DFT results

| Crystal | Space group | System | Functional | Result |
|---|---|---|---|---|
| orthorhombic AlGa3Sb3N | Pmm2, no. 25 | - | DFT (LDA) | density of states within about 0.2 eV of the Fermi energy 0.119 states/eV per atom |
| tetragonal Mo3Nb5 | P4/mmm, no. 123 | biaxial ε_∥ = -2%, (100) plane | DFT-r2SCAN | density of states within about 0.2 eV of the Fermi energy 0.732 states/eV per atom; total energy per atom referenced to zero strain 18.02 meV/atom; average of the two in-plane principal stresses (tension taken as positive) -8.505 GPa |
| V2GaC | P63/mmc | - | DFT-r2SCAN | density of states within about 0.2 eV of the Fermi energy 0.564 states/eV per atom; energy per atom referenced to the R3m structure -14.38 meV/atom |
| rhombohedral NiTlF6 | R-3, no. 148 | - | DFT-PBEsol | density of states within about 0.2 eV of the Fermi energy 0.368 states/eV per atom; spin polarization near the Fermi level 99.97 %; maximum site-projected spin moment 0.758 μB |
| orthorhombic TiNb3CN2 | Imm2, no. 44 | - | DFT (LDA) | density of states within about 0.2 eV of the Fermi energy 0.501 states/eV per atom |
| trigonal Zr3SSe3Te2 | P3m1, no. 156 | - | r²SCAN+D3(BJ) | density of states within about 0.2 eV of the Fermi energy 0.171 states/eV per atom |
| orthorhombic Si3C | Imm2, no. 44 | - | DFT (LDA) | density of states within about 0.2 eV of the Fermi energy 0.124 states/eV per atom |
| tetragonal SnInMg2Sr | I4mm, no. 107 | - | MS-B86bl | density of states within about 0.2 eV of the Fermi energy 0.259 states/eV per atom |
| tetragonal Ga3ZnY4 | P4/mmm, no. 123 | - | BLYP | density of states within about 0.2 eV of the Fermi energy 0.598 states/eV per atom |
| CrB-type NiB | - | - | BEEF-vdW | density of states within about 0.2 eV of the Fermi energy 0.308 states/eV per atom; average electron speed at the Fermi level 4.340 10⁵ m/s |
| LuCu4In | F-43m | +1.2% biaxial strain in the (001) plane | OFR2 | density of states within about 0.2 eV of the Fermi energy 0.110 states/eV per atom; total energy per atom referenced to zero strain 2.388 meV/atom; average of the two in-plane principal stresses (tension taken as positive) 2.325 GPa |
| tetragonal AlGaNi2 | P4/mmm, no. 123 | - | r²SCAN+rVV10 | density of states within about 0.2 eV of the Fermi energy 0.388 states/eV per atom; average electron speed at the Fermi level 7.250 10⁵ m/s |
| orthorhombic Sn5Ge4Si | Imm2, no. 44 | at p = 4 GPa | r²SCAN+SOC | density of states within about 0.2 eV of the Fermi energy 0.042 states/eV per atom |
| hexagonal VTaB4 | P6/mmm, no. 191 | - | DFT-r2SCAN | density of states within about 0.2 eV of the Fermi energy 0.374 states/eV per atom; directionally averaged bare plasma frequency 6.636 eV; free-carrier plasma energy in the ab plane 6.802 eV; free-carrier plasma energy in the c direction 6.292 eV; directionally averaged resistivity–mean free path product 7.183 10⁻¹⁶ Ω m²; resistivity–mean free path product in the basal plane 6.824 10⁻¹⁶ Ω m² |
| trigonal Pd3Mg2Sb | P-3m1, no. 164 | +2.4% biaxial strain in (0001), no Poisson relaxation | DFT-PBEsol | density of states within about 0.2 eV of the Fermi energy 0.348 states/eV per atom; average of the two in-plane principal stresses (tension taken as positive) 5.742 GPa |
| tetragonal Ni2VSi2 | I4/mmm, no. 139 | - | WC | density of states within about 0.2 eV of the Fermi energy 0.546 states/eV per atom; spin polarization near the Fermi level -15.37 %; maximum site-projected spin moment 0.750 μB |
| 1T-SiTe2 | - | uniaxial strain ∥ [11-20]: -1% | r²SCAN+D3(BJ) | density of states within about 0.2 eV of the Fermi energy 0.392 states/eV per atom; average electron speed at the Fermi level 5.201 10⁵ m/s; total energy per atom referenced to zero strain 0.416 meV/atom; uniaxial stress (tension positive) -0.507 GPa |
| triclinic AuTiCl6 | P-1, no. 2 | - | PBEsol+SOC | density of states within about 0.2 eV of the Fermi energy 0.499 states/eV per atom; maximum site-projected spin moment 0.163 μB; magnitude of the largest atomic orbital magnetic moment 0.097 μB |
| cubic RuNbTa2 | Fm-3m, no. 225 | - | DFT-r2SCAN | density of states within about 0.2 eV of the Fermi energy 0.618 states/eV per atom; average electron speed at the Fermi level 5.075 10⁵ m/s; directionally averaged bare plasma frequency 5.815 eV; directionally averaged resistivity–mean free path product 9.530 10⁻¹⁶ Ω m² |
| orthorhombic CuRu4Ti3 | Pmmm, no. 47 | using the Ti3Ru4Al cell parameters | DFT (LDA) | density of states within about 0.2 eV of the Fermi energy 0.728 states/eV per atom |
| trigonal TiSeTe | P-3m1, no. 164 | - | optB88-vdW | density of states within about 0.2 eV of the Fermi energy 0.492 states/eV per atom |
| tetragonal MoTaN | P4/nmm, no. 129 | - | DFT (LDA) | density of states within about 0.2 eV of the Fermi energy 0.248 states/eV per atom |
| tetragonal Al3Co2Mg | P4/mmm, no. 123 | - | WC | density of states within about 0.2 eV of the Fermi energy 0.498 states/eV per atom |
| MoCuAl | Imma | - | optB88-vdW | density of states within about 0.2 eV of the Fermi energy 0.470 states/eV per atom |
| rhombohedral In2Ga3N3Bi2 | R3m, no. 160 | - | r²SCAN+SOC | density of states within about 0.2 eV of the Fermi energy 0.228 states/eV per atom |
| tetragonal AgPdHfSi2 | I-4m2, no. 119 | using the HfPdCuSi2 cell parameters | DFT-HSE06 | density of states within about 0.2 eV of the Fermi energy 0.216 states/eV per atom |
| Nb4W | R-3m | - | r²SCAN+SOC | density of states within about 0.2 eV of the Fermi energy 1.090 states/eV per atom |
| trigonal CV2 | P-3m1, no. 164 | uniaxial strain ∥ [0001]: +3% | DFT-HSE06 | density of states within about 0.2 eV of the Fermi energy 0.262 states/eV per atom; total energy per atom referenced to zero strain 12.87 meV/atom; uniaxial stress (tension positive) 12.18 GPa |
| rhombohedral Ga2NiBa | R-3m, no. 166 | - | DFT-HSE06 | density of states within about 0.2 eV of the Fermi energy 0.620 states/eV per atom; average electron speed at the Fermi level 5.164 10⁵ m/s |
| hexagonal Mg3Zn | P-6m2, no. 187 | - | SCAN | density of states within about 0.2 eV of the Fermi energy 0.348 states/eV per atom; average electron speed at the Fermi level 9.146 10⁵ m/s |
| tetragonal Co3V2 | I4/mmm, no. 139 | - | r²SCAN+rVV10 | density of states within about 0.2 eV of the Fermi energy 0.832 states/eV per atom; spin polarization near the Fermi level -7.22 %; maximum site-projected spin moment 1.582 μB |
| trigonal SnGe3 | P3m1, no. 156 | -3% [11-20] uniaxial strain, lateral dimensions fixed | DFT (LDA) | density of states within about 0.2 eV of the Fermi energy 0.104 states/eV per atom; total energy per atom referenced to zero strain 8.672 meV/atom; uniaxial stress (tension positive) -3.680 GPa |